DFT results

HISS run on low-density amorphous InGaZnO₄ (5.53 g/cm³) with one O atom replaced by Cl, original local environment of the O site: 2 Zn at 2.07 and 2.17 Å, 2 In at 2.09 and 2.15 Å (remark: a learned potential made the glass; not checked against measurements; one site in one model) finished: Ec − ε(-/+) = -0.28 eV
RPBE + defect scattering theory run on Al [Fm-3m], Au on Al's site finished: residual resistivity per atomic percent in the dilute limit = 1.50 μΩ cm per at.%